formula  space group  system  theory  remark  result
amorphous TiO2 with 4.1×10¹⁴ OH/cm²  -  reaction O-H* + Mo(NMe2)4 → O-Mo(NMe2)3* + HNMe2 (Mo(NMe2)4 = tetrakis(dimethylamido)molybdenum), surface cell area 1.46 nm²  r²SCAN+rVV10  one patch of a glass that a learned potential made  Mo–O bond length of the newly formed bond in the product 1.86 Å
Ta vacancy in a stack of amorphous HfO2 between TaN(001) electrodes with 4.8 more O per nm²  -  in the interfacial atomic layer of the electrode at interface 1, 5 N and 1 O nearest neighbours, areal density 8.0×10¹³ cm⁻²  HSE06  one site in one model; includes a wider rearrangement of the stack; only its sign was checked against measurements  change in electron barrier height, ΔΦB,n (positive = higher EWF) 0.16 eV
clean (110) surface of molybdenum  -  F atom (bonded to C; one of 3 alike) of intact adsorbed hexafluorobutadiene, areal coverage of 0.89 per square nanometer  RPBE ΔSCF on r²SCAN+rVV10 geometries  its lab check passed, but had no case like this; at best metastable, as a reacted form is lower  F 1s binding energy (referenced to the Fermi level, calibrated to one measured line) 685.98 eV
Σ9 (114)[1-10] symmetric tilt grain boundary in rock-salt HfN  -  -  PBEsol + Landauer transport  the same calculation in r2SCAN missed its lab check on pure metals' clean boundaries; its magnetic state is unsure  specific resistance (resistance × area) 2.22 fΩ m²; average electron reflection coefficient 71.2 %; ballistic Landauer conductance per unit area 0.3208 ×10¹⁵ S/m²
stack of monoclinic HfO2(010) between TiN(001) electrodes with 7.5 more O per nm²  -  -  HSE06  one small model of the interface  Bader charge transfer to the electrode per interface area, in electrons gained -8.56 per nm²
Pd3Bi2S2  C2/m, #12  r2SCAN-relaxed structure, c < b < a  r²SCAN  -  ρ×λ figure of merit (constant mean free path, from the isotropic average of the conductivity tensor) 24.6 ×10⁻¹⁶ Ω m²
gas-phase dissociative electron attachment e⁻ + BCl3(NHMe2) → BCl3⁻ + HNMe2  -  -  PBE0-D3(BJ)//ωB97X-D3(BJ)  not checked against measurements  Eth (thermochemical, 0 K) 0.78 eV
an isolated pair of neutral V and In atoms  -  lowest electronic state found, head-on collision, by centre-of-mass energy  scalar-relativistic r²SCAN  not checked against measurements  classical turning point at 300 eV 0.836 Å; classical turning point at 1000 eV 0.606 Å; classical turning point at 3000 eV 0.4224 Å
an isolated pair of neutral Sn and La atoms  -  lowest electronic state found  scalar-relativistic r²SCAN  -  highest occupied molecular orbital (HOMO) energy at r = 2.4 Å -3.57 eV; highest occupied molecular orbital (HOMO) energy at r = 2.6 Å -3.39 eV
polar orthorhombic (Pca21) Hf0.5Zr0.5O2 with Ge on 6.25% of the cation sites  -  (111) film at +1% biaxial strain, one quasi-random Hf15Zr15Ge2O64 cell, single domain, axis 1 the long one and 3 along the polarization as counted from fluorite  LDA  not checked against measurements  effective piezoelectric coefficient d33,f of a clamped film along the film normal -1.60 pm/V
antipolar orthorhombic Pbca ZrO2 with a germanium cation fraction of 6.25%  -  on a (111) polar-phase template at -3% epitaxial strain, in its own energetically favored orientation, one Zr30Ge2O64 quasirandom configuration  r²SCAN+rVV10  -  effective coordination number of Ge 5.8; mean interatomic distance from Ge to its bonded neighbors 1.930 Å; effective coordination number of Zr 6.7; mean interatomic distance from Zr to its bonded neighbors 2.128 Å; effective coordination number of O 3.3; mean interatomic distance from O to its bonded neighbors 2.109 Å
the gas-phase dissociative electron attachment e⁻ + IrCl2(OH) → IrCl2⁻ + OH  -  -  CCSD(T)//ωB97X-D3(BJ)  not checked against measurements; a ground state's spin is unsure  Eth (thermochemical, 0 K) -0.46 eV
Dy-doped wurtzite AlN with Dy on 25% of cation sites  -  fully relaxed, single Al36Dy12N48 SQS, single domain  HSE06  the same calculation in r2SCAN+rVV10 missed its lab check  d33 piezoelectric coefficient 11.3 pm/V; d31 piezoelectric coefficient -4.9 pm/V; d15 piezoelectric coefficient -4.5 pm/V; d33,f (clamped film, along c) 6.89 pm/V
Ir(CH2CHCH2)2* dissociation into Ir(CH2CHCH2)* and CH2CHCH2* on Ir(211)  -  -  harmonic transition-state theory on RPBE//rev-vdW-DF2  -  log10(kf/s⁻¹) at 200 °C 10.1; log10(kf/s⁻¹) at 300 °C 10.5; log10(kf/s⁻¹) at 400 °C 10.9; log₁₀(k_−1/s⁻¹), reverse step, per site with θ = 1 for each reacting adsorbate, T = 300 °C 1.9
free pair of neutral phosphorus and iodine atoms  -  energetically most favorable electronic state identified  scalar-relativistic r²SCAN  -  energy spacing of the two most stable electronic configurations identified at an interatomic distance of 0.25 Å 0.34 eV; energy spacing of the two most stable electronic configurations identified at an interatomic distance of 0.3 Å 0.42 eV; energy spacing of the two most stable electronic configurations identified at an interatomic distance of 0.35 Å 0.14 eV; energy spacing of the two most stable electronic configurations identified at an interatomic distance of 0.4 Å 0.73 eV; energy spacing of the two most stable electronic configurations identified at an interatomic distance of 0.45 Å 0.71 eV; energy spacing of the two most stable electronic configurations identified at an interatomic distance of 0.6 Å 0.02 eV
SiH2CH3 on MnP-type RhSi(011), Si-terminated, in the b < a < c axis setting  -  -  r²SCAN+rVV10//rev-vdW-DF2  the same calculation in rev-vdW-DF2 missed its lab check  E_form (ref. CH4(g), SiH4(g), H2(g)) -1.14 eV